Calculated properties

Cd2Zn5S7 [R3m, rhombohedral]; Stillinger-Weber (force field); volume per atom 21.1 A^3/atom
Ga2Al2As3Sb [R3m, rhombohedral]; PET-MAD-S 1.6 (machine-learned potential); lowest zone-center optical phonon frequency (negative if imaginary) 47.06 cm-1